compound; symmetry; case; functional; remark; result
amorphous In-Ga-O with In:Ga = 2:1; -; "Ga atom (bonded to 5 O; 3.07 Å from the defect) at an O vacancy with one H 2.8 Å away (charge -1; as H on metal; the missing O was bonded to 2 In and 2 Ga; the metals nearest to the vacant site are In at 1.8 Å, Ga at 1.9 Å, In at 2.2 Å, Ga at 2.5 Å and Ga at 3.6 Å)"; r²SCAN; "not checked against measurements; a learned potential made the glass; metals trap two of the electrons, and in HSE06 such forms are almost never as stable as charge +1; includes a lasting rearrangement of the glass; without the cell's charged background, about 0.2 eV higher per unit of positive charge; with the core hole its sign may differ"; "Ga 1s binding energy shift in the initial-state approximation, relative to the Ga mean in the pristine film -0.32 eV; Ga 1s BE shift (initial state only, same atom, defective minus pristine) 0.11 eV"
clean (110) surface of molybdenum; -; band of the wag of NH2 bonded to Mo and N (one mode per cell) at the reacting site after the step N2H4 → NHNH2* + H* (N2H4 dissociates at a bond to H), 1.1 nm² cell; GGA-PBEsol; "such values missed their lab check in r2SCAN+rVV10; the product may have lower forms"; harmonic vibrational wavenumber ν̃ 1033 cm^-1
OH adsorbed on Si-terminated CoSi2(111) precovered with 9.9 N per nm²; -; 1.12 nm² cell; RPBE//rev-vdW-DF2; "the same calculation in rev-vdW-DF2 missed its lab check on clean surfaces; the surface itself rearranges; the layer rearranges into a higher form than its reference, and a lower one may exist; may include a further rebuilding of the surface"; "formation energy (reference species: H2O(g), H2(g)) -1.67 eV; ΔΔE_ads vs. clean surface (positive = weaker binding) -1.28 eV"
gas-phase dissociative ionization e⁻ + Hf(OMe)3(OSiMe3) → Hf(OMe)3 + OSiMe3⁺ (rearranged) + 2 e⁻; -; -; r2SCAN-D4//ωB97X-D3(BJ); not checked against measurements; thermochemical threshold at 0 K 11.88 eV
cubic BN; -; complex of a nitrogen vacancy defect and a silicon dopant on a boron site, charge 0, spin 1, about C3v symmetry, nucleus: B with 3 N at 1.54 to 1.56 Å and 1 Si at 2.18 Å, 2.18 Å from the atom with the most spin, mean of 3 alike; r2SCAN on HSE06 geometries; in a test radical the isotropic part was over 25% off the all-electron value; "isotropic component of the boron-11 hyperfine interaction 94.4 MHz; dipolar hyperfine coupling T of ¹¹B (A∥ = a_iso + 2T) 13.8 MHz"
m-ZrO2; -; complex of interstitial hydrogen and a niobium dopant on a zirconium site, charge +1, C1 symmetry, local vibrational mode: the 2nd highest of 2, a bend or wag of H across its bond to O; r²SCAN; -; "fraction of the mode's kinetic energy localized on the defect's H atom 0.91; normalized kinetic energy distribution (KED) weight in the mode for a neighboring O atom 0.98 Å away from the defect's H 0.05"
pre-reaction complex of the gas-phase protolysis RhCl3F3 + HCl → RhCl4F2 + HF; -; quartet; r2SCAN-D4//ωB97X-D3(BJ); "not checked against measurements; a ground state's spin is unsure; a species has a lower, rearranged form"; H − H(separated reactants) at 298 K -35.6 kJ mol⁻¹
Ta substituting for Sc at the Σ3 (112)[1-10] symmetric tilt grain boundary in L12 Al3Sc; -; one solute atom per 1.64 nm²; GGA-PBEsol; "not checked against measurements; the cut leaves faces that lie above the crystal's plain ones"; Rice-Wang change in work of separation per solute atom, solute at its most stable site on either fracture surface (negative if embrittling) -0.03 eV
HfZrO4; Pc; Si on Hf's site next to W on Hf's site, polar orthorhombic phase, Hf and Zr in alternate (001) planes, charge -1, spin 3/2, about C1 symmetry, nucleus: Si with 4 O at 1.65 to 1.68 Å, part of the defect, 3.91 Å from the atom with the most spin; r2SCAN on HSE06 geometries; the isotropic part lacks core polarization; "isotropic ²⁹Si hyperfine parameter A_iso -0.56 MHz; anisotropic ²⁹Si hyperfine constant b (A∥ = a + 2b) -0.22 MHz"
bare wurtzite ZnO(10-10); -; "surface Zn atom (bonded to 3 O, and to O of the adsorbate; 0.1 Å above the adsorbate-free surface's top heavy atom) beside reacted MoO2Cl2 (split into ClMoO2 (on O and Zn) and Cl (on Zn)), coverage 0.75 per nm²"; r2SCAN+rVV10; other products may be lower; "shortest Zn–O bond 1.97 Å; longest Zn-O bond distance 2.01 Å; length of the Zn-O bond to the adsorbed species 1.89 Å"
a regular C-C bond with added Cl near the interface of SiO2 on the polar faces of 4H-SiC (model 4); -; 1.1 Å into the 4H-SiC from interface 1, the Si face, (0001), of 4H-SiC against SiO2; r²SCAN; "one site in one model; a metastable level in HSE06; the passivant doesn't stay bonded at the defect; the defect moves or rebonds away from this site; its depth differs with its charge; the same calculation in HSE06 missed its lab check"; position of the 0/-1 charge transition level relative to the valence-band maximum of 4H-SiC 0.84 eV
low-density amorphous InGaZnO4 (4.75 g/cm³); -; "O atom (bonded to 1 Ga and 3 Zn; to 1 Ga and 2 Zn without the defect; 3.57 Å from the defect) at an O vacancy with one H 4.1 Å away (charge +1; as H on metal; the missing O was bonded to 2 Ga and 1 Zn; the metals nearest to the vacant site are Zn at 2.0 Å, Ga at 2.5 Å, Ga at 3.3 Å, In at 3.6 Å and In at 3.7 Å)"; r²SCAN; "such values missed their lab check; a learned potential made the glass; includes a lasting rearrangement of the glass; the sign means little, as η is near 1"; "¹⁷O quadrupole coupling C_Q (eQV_zz/h) 3.73 MHz; asymmetry parameter η of the electric field gradient tensor 0.98"
reaction CH3CH(CH3)OH* → CH3CH(CH2)OH* + H* on Rh(111) precovered with 1.3 hfac per nm²; -; 1.57 nm² cell, hfac: hexafluoroacetylacetonate; harmonic transition-state theory on optB88-vdW//rev-vdW-DF2; "the same calculation in rev-vdW-DF2 missed its lab check on clean surfaces' barriers; any barrier to entering the layer is left out; may be too fast, as any rise to the separated fragments isn't counted"; base-10 logarithm of the reaction probability per incident gas molecule at 300 °C, if not blocked by the layer 0.0
the aqueous cleavage of the Si-O bond of Si-OH at a corner of the cage Si4O6, whose other corners bear H (a cluster model of SiO2) by HF2⁻; -; 3 further explicit waters, etchant at 1 mol/L, associative path; ωB97M-V/SMD//B3LYP-D4; this method missed its lab check; electronic energy of the product complex relative to the isolated reactants -84.4 kJ mol⁻¹
WN; Pm-3m, no. 221; boron trapped by the tungsten vacancy, B next to 3 N, including the vacancy's formation, B taken from B2H6 with release of H2, removed W referred to the pure element; PBEsol on rescaled r2SCAN geometries; not checked against measurements; "dissolution energy neglecting zero-point vibrations 3.41 eV; heat of solution with the ZPE correction calculated in r2SCAN 3.12 eV"
bare m-HfO2(-111); -; reaction Ti(OiPr)4 → Ti(OiPr)3* + OiPr* (dissociative adsorption), 1.31 nm² cell; ωB97M-V//r2SCAN+rVV10; not checked against measurements; "adsorption energy before reaction (negative if bound) -4.18 eV; E(product) − E(separated reactants) -4.15 eV; reaction energy ΔE, separated reactants → product, at the most favorable site found -4.21 eV"
amorphous In-Ga oxide (In:Ga = 1:1); -; "Ga atom (with a share of the trapped electrons; neighbours O at 1.90, 1.90, 2.02 and 2.18 Å; nearest metal In at 2.65 Å; 1.71 Å from the defect) at an O vacancy with one H 3.3 Å away (charge -1; as H on metal; the missing O was bonded to 1 In and 2 Ga; the metals nearest to the vacant site are In at 1.5 Å, Ga at 1.7 Å, Ga at 2.7 Å, Ga at 3.5 Å and In at 3.7 Å)"; HSE06 ΔSCF on r2SCAN geometries; "not checked against measurements; a learned potential made the glass; metals trap two of the electrons, and in HSE06 such forms are almost never as stable as charge +1; without the cell's charged background, about 0.2 eV higher per unit of positive charge"; ΔBE(Ga 2p) relative to the Ga mean in the defect-free film -0.35 eV
diamond cubic Si; Fd-3m; interstitial Si, net spin 1 μB at charge +1 and 0 μB at charge 0, in a metastable form at charge +1; r²SCAN; "one charge is never the lowest (negative U); such energies were too low in their lab check"; "vertical emission energy for radiative electron capture at charge state +1 0.13 eV; vertical valence-band-to-defect transition energy, initial charge +1 0.64 eV"
a-Si:H with C_H = 10 at.% (simulation cell: H12Si108); -; reaction Si-H + HCl → Si-Cl + H2 of one molecule with one Si-H bond, at one 1.49 Å bond picked for a low transition state, with the attacked Si bonded to H at 1.49, Si at 2.34, Si at 2.36 and Si at 2.37 Å, and the leaving H to 1 Si, in the product; r2SCAN+rVV10; a learned potential made the glass; "Bader charge on Si at the site of attack 0.42 e; q_Bader(Cl of the molecule) -0.76 e"
reaction SiHCl3* → SiHCl2* + Cl* on Si-terminated IrSi(011) (axes b < a < c) precovered with 7.6 Cl per nm²; -; 1.57 nm² cell; rev-vdW-DF2; "this method missed its lab check on clean surfaces' barriers; the layer rearranges into a higher form than its reference, and a lower one may exist; the clean surface's value is doubtful"; TS energy shift, covered minus clean surface, gas-referenced 1.76 eV
third transition state in the aqueous cleavage of the Sn-O bond of SnF3-OSi(OH)3 (a cluster model of a silicate of Sn) by H2O2 (keeping its O-O bond); -; "3 further explicit waters, etchant at 1 mol/L, a path on which the metal first binds the new group; at this point: Sn-O breaks"; ωB97M-V/SMD//B3LYP-D4; -; "Wiberg index of the scissile Sn–O bond to the leaving group 0.12; IAO net charge q(Sn) of the central atom 2.05 e; IAO charge on the leaving O -0.89 e"
Sn on Ti's site in amorphous TiB2; -; mean over sites; r²SCAN; "not checked against measurements; a learned potential made the glass"; substitution energy relative to bulk Sn and bulk Ti 4.35 eV
Si–N bond cleavage in Si(NHSiH3)F2-NHSiH3 (a silicon nitride cluster model) by OH⁻ with N(CH3)4⁺ in aqueous solution; -; 3 further explicit waters, etchant at 1 mol/L, its parts already together, associative path; LC-ωPBE-D3(BJ)/SMD//B3LYP-D4; "this method missed its lab check; in ωB97M-V/SMD it lies below a neighboring minimum, so is no barrier from that side"; free energy of the third transition state (Si-N bond breaking with hydrogen transfer) with respect to the isolated reactants at 25 °C -8.9 kJ mol⁻¹
Si0.5Ge0.5(100)-(2×1):Cl with one Cl per dimer atom; -; "C atom (in C8H24HfN4; bonded to 3 H and N; C-N 1.44 Å; one of 6 alike) of reacted Hf(NMe2)4 (turned into C8H24ClHfN4 (with Cl from the slab, on Si)), coverage 0.82 per nm²"; PBEsol ΔSCF on r2SCAN+rVV10 geometries; "not checked against measurements; one random arrangement of the alloy; other products may be lower"; core-level C 1s binding-energy shift relative to C bonded to 3 H and N in gaseous Hf(NMe2)4, a mean over 8 such atoms -0.22 eV